Computed values

hybrid DFT (HSE06) predicts that chromium at the lanthanum position (Cr_La) in hexagonal La2O3 (space group P-3m1, trigonal) (μ_tot(q = +3) = 0 μB, μ_tot(q = +2) = 1 μB) has a transition level above valence band (+3/+2) of 0.95 eV and a transition level below conduction band (+3/+2) of 4.28 eV. DD-RSH-CAM predicts that carbon at the oxygen position (C_O) in rutile GeO2 (remark: an unsure finite-size correction; the host's gap may be too wide) has a transition level above valence band (+6/+4) of 2.61 eV and a transition level below conduction band (+6/+4) of 2.59 eV. hybrid DFT (HSE06) predicts that a single F adatom on 4% biaxially tensile-strained freestanding monolayer 2H-WS2 (remark: such values missed their lab check) has a transition level above valence band (+1/0) of 0.56 eV, a transition level below conduction band (+1/0) of 0.82 eV, a transition level relative to the vacuum level (+1/0) of -5.33 eV, a transition level above valence band (0/-1) of 1.04 eV, a transition level below conduction band (0/-1) of 0.34 eV and a transition level relative to the vacuum level (0/-1) of -4.85 eV. hybrid DFT (HSE06) predicts that a vacancy–calcium defect pair (V_O–Ca_Hf) in monoclinic HfO2 (most stable configuration of each charge state) (remark: its two charges lie on unlike sites or axes; not checked against measurements) has a transition level above valence band (0/-1) of 4.31 eV, a pressure coefficient of the transition level's height above the valence band (0/-1) of 1 meV/GPa and a pressure coefficient of the transition level's depth below the conduction band (0/-1) of -1 meV/GPa. r2SCAN with HSE06 band edges predicts that the arsenic interstitial (As_i) in monoclinic Al7BN8 (space group Cm, monoclinic) (ordered phase of the alloy) (remark: a lower state may be missing; an unsure finite-size correction; the host's gap may be too narrow) has a transition level above valence band (+3/+1) of 2.06 eV and a transition level below conduction band (+3/+1) of 3.02 eV. DFT (r2SCAN) gives a gallium–carbon defect pair (Ga_Al–C_N) in 2H-AlN (most stable configuration of each charge state) (remark: not checked against measurements) a transition level above valence band (+1/0) of 0.26 eV, a pressure coefficient of the transition level's height above the valence band (+1/0) of -4 meV/GPa and a pressure coefficient of the transition level's depth below the conduction band (+1/0) of 46 meV/GPa. rev-vdW-DF2 gives CO on S's site in free-standing monolayer 1T-HfS2 (remark: the same atoms are lower as another defect; such values missed their lab check) a transition level above valence band (0/-1) of 1.05 eV, a transition level below conduction band (0/-1) of 0.18 eV, a transition level relative to the vacuum level (0/-1) of -5.47 eV, a transition level above valence band (+2/0) of 0.47 eV, a transition level below conduction band (+2/0) of 0.75 eV and a transition level relative to the vacuum level (+2/0) of -6.04 eV. DD-r2SCAN gives palladium at the tin position (Pd_Sn) in tetragonal rutile SnO2 (most stable configuration of each charge state) (remark: not checked against measurements) a transition level above valence band (+1/0) of 0.80 eV, a pressure coefficient of the transition level's height above the valence band (+1/0) of -5 meV/GPa and a pressure coefficient of the transition level's depth below the conduction band (+1/0) of 59 meV/GPa. hybrid DFT (HSE06) predicts that a vacancy–carbon defect pair (V_O–C_O) in sapphire (Al2O3) (μ_tot(q = 0) = 0 μB, μ_tot(q = -1) = 1 μB) has a transition level above valence band (0/-1) of 4.98 eV and a transition level below conduction band (0/-1) of 3.14 eV. PBEsol on r2SCAN geometries predicts that an added Ag atom in a-La2O3 (ensemble mean over amorphous models, lowest-energy site in each) (remark: not checked against measurements; a learned potential made the glass; this method may prefer other sites) has a transition level above valence band (+1/-1) of 1.86 eV. hybrid DFT (HSE06) predicts that a vacancy of Si next to interstitial F in 4H-SiC (space group P63mc) (on the hexagonal site of Si, net spin 1 μB at charge 0 and 2 μB at charge -1) (remark: the spin is unsure; may be a broken-symmetry spin state) has a transition level above valence band (0/-1) of 1.87 eV and a transition level below conduction band (0/-1) of 1.27 eV. hybrid DFT (HSE06) predicts that bismuth at the molybdenum position (Bi_Mo) in 3R-MoS2 (space group R3m, rhombohedral) (remark: spin-orbit coupling matters here, and is left out; a charge may not be stable; this method missed its lab check) has a transition level above valence band (-1/-2) of 1.08 eV and a transition level below conduction band (-1/-2) of 0.22 eV. DD-r2SCAN predicts that barium at the zirconium position (Ba_Zr) in monoclinic ZrO2 (space group P2_1/c, monoclinic) (μ_tot(q = -1) = 1 μB, μ_tot(q = -2) = 0 μB) (remark: one charge is never the lowest (negative U)) has a transition level above valence band (-1/-2) of 1.88 eV and a transition level below conduction band (-1/-2) of 4.13 eV. hybrid DFT (HSE06) predicts that C on As's site in Al4Sb3As (space group P-43m) (an ordered alloy) (remark: spin-orbit coupling matters here, and is left out; may be too deep; not checked against measurements) has a transition level above valence band (0/-1) of 0.14 eV and a transition level below conduction band (0/-1) of 1.28 eV. hybrid DFT (HSE06) gives technetium at the silicon position (Tc_Si) in beta-Si3N4 (μ_tot(q = 0) = 1 μB, μ_tot(q = -1) = 0 μB) a transition level above valence band (0/-1) of 3.10 eV and a transition level below conduction band (0/-1) of 2.67 eV. DD-RSH-CAM predicts that Nb on B's site in zinc-blende BP (space group F-43m) (remark: less sure for a partly filled d or f shell; a charge may not be stable) has a transition level above valence band (+2/+1) of 0.44 eV, a transition level below conduction band (+2/+1) of 1.51 eV, a transition level above valence band (+1/0) of 0.62 eV and a transition level below conduction band (+1/0) of 1.33 eV. hybrid DFT (HSE06) gives interstitial Cr in rhombohedral YOF (space group R-3m) (remark: a lower state may be missing; less sure for a partly filled d or f shell; a charge may not be stable; the carriers may be the host's own; the host's gap may be too narrow; this method missed its lab check) a transition level above valence band (0/-1) of 6.25 eV, a transition level below conduction band (0/-1) of 0.39 eV, a transition level above valence band (-1/-2) of 6.29 eV and a transition level below conduction band (-1/-2) of 0.35 eV. hybrid DFT (HSE06) gives the Mo interstitial embedded within the layer of free-standing monolayer MoSi2N4 (remark: such values missed their lab check) a transition level above valence band (+2/+1) of -0.16 eV, a transition level below conduction band (+2/+1) of 2.45 eV and a transition level relative to the vacuum level (+2/+1) of -5.96 eV. DD-r2SCAN gives gold at the silicon position (Au_Si) in zinc blende SiGe (space group F-43m, cubic) (chemically ordered alloy, total spin moment of 0 μ_B in the -1 charge state and 1 μ_B in the -2 charge state) (remark: the spin is unsure; the same atoms are lower as another defect) a transition level above valence band (-1/-2) of 0.94 eV and a transition level below conduction band (-1/-2) of 0.16 eV. hybrid DFT (HSE06) predicts that a vacancy–zirconium defect pair (V_Ga–Zr_Ga) in β-Ga2O3 (space group C2/m, monoclinic) (on Ga bonded to 4 O at 1.84 Å on average and Ga bonded to 4 O at 1.84 Å on average, magnetization 2 μB per cell at charge +2 and 1 μB per cell at charge +1) (remark: the same atoms are lower as another defect; one charge is never the lowest (negative U); the pair isn't bound at some charges) has a transition level above valence band (+2/+1) of 1.22 eV and a transition level below conduction band (+2/+1) of 2.99 eV. hybrid DFT (HSE06) gives bromine at the nitrogen position (Br_N) in monoclinic ScAl7N8 (space group Cm, monoclinic) (ordered-alloy cell, site 2a, Al coordination number 4, mean interatomic distance to these Al atoms 1.94 Å) (remark: the host's gap may be too narrow) a transition level above valence band (+2/0) of 5.00 eV and a transition level below conduction band (+2/0) of 0.34 eV. hybrid DFT (HSE06) predicts that the ruthenium interstitial (Ru_i) in cubic Ga3AlP4 (space group P-43m, cubic) (ordered phase of the alloy) (remark: a lower state may be missing; less sure for a partly filled d or f shell; a charge may not be stable; this method missed its lab check) has a transition level above valence band (0/-1) of 2.01 eV, a transition level below conduction band (0/-1) of 0.28 eV, a transition level above valence band (-1/-2) of 2.05 eV and a transition level below conduction band (-1/-2) of 0.24 eV. r2SCAN with HSE06 band edges gives silver at the lithium position (Ag_Li) in LiNbO3-type LiTaO3 (remark: less sure for a partly filled d or f shell; a charge may not be stable; the host's gap is unsure) a transition level above valence band (+1/0) of 1.86 eV and a transition level below conduction band (+1/0) of 3.58 eV. hybrid DFT (HSE06) predicts that vanadium at the hafnium position in hafnon (HfSiO4) (most stable configuration of each charge state) (remark: not checked against measurements) has a transition level above valence band (0/-1) of 2.53 eV, a pressure coefficient of the transition level's height above the valence band (0/-1) of 35 meV/GPa and a pressure coefficient of the transition level's depth below the conduction band (0/-1) of -11 meV/GPa.